Simulation summary

C on O's site near the interface of amorphous SiO2 on β-Ga2O3(-201), β-Ga2O3, 3.2 Å from interface 1 by TASK (remark: one site in one model; a metastable level in HSE06; includes a wider rearrangement of the stack; an unsure charge correction; the same calculation in HSE06 missed its lab check) → transition level above valence band of β-Ga2O3 (+4/+3) 3.84 eV